Q: What does PBE+D3(BJ) give for In4SeS3 (P3m1, #156)?
A: The conduction-band effective mass is 0.12 mₑ.

Q: What does DFT (PBEsol) give for 14H-SiC (P3m1, #156) (+3% biaxial strain in the (10-10) plane)?
A: The conduction-band effective mass is 0.45 mₑ.
When unstrained SiC (phase not stated) is measured, the electron mass is 0.6 m_e.

Q: What does PBE+D3(BJ) give for Bi2Te3 (R-3m, #166) (-0.75% biaxial strain in the (0001) plane) (remark: doubtful: the gap is so narrow that the bands may be inverted)?
A: The conduction-band effective mass is 0.08 mₑ.
In the lab, unstrained Bi2Te3 (tetradymite, R-3m) shows an electron mass of 0.58 m_e (density-of-states).

Task: estimate the DFT-LDA result for Ba2TlReO6 (Fm-3m, #225) (remark: doubtful: the gap is so narrow that the bands may be inverted).
Answer: conduction-band effective mass 1.32 mₑ

Q: What does DFT-LDA give for NaBiO3 (R-3, #148) (on the lattice of NaNbO3)?
A: The conduction-band effective mass is 0.36 mₑ.

Q: What does AM05 give for BaSrHf2O6 (Cmmm, #65)?
A: The conduction-band effective mass is 0.47 mₑ.

Task: estimate the DFT-LDA result for KBiO2 (R-3m, #166).
Answer: conduction-band effective mass 0.34 mₑ

Q: What does r2SCAN meta-GGA give for Pb3SnTi2O9 (Pmm2, #25)?
A: The conduction-band effective mass is 0.64 mₑ.

Q: What does revPBE give for cubic BaZrO3 (Pm-3m) (+2.4% uniaxial strain along [111], other dimensions held)?
A: The conduction-band effective mass is 0.52 mₑ.

Q: What does DFT (PBEsol) give for a sheet of Sb4Se5S?
A: The conduction-band effective mass is 0.25 mₑ.

Task: estimate the r2SCAN meta-GGA result for GaAl2BN4 (Pmm2, #25) (at 8 GPa).
Answer: conduction-band effective mass 0.32 mₑ

Task: estimate the optB88-vdW result for La2YAl3O9 (Cmmm, #65) (+1.6% biaxial strain in the (001) plane).
Answer: conduction-band effective mass 0.52 mₑ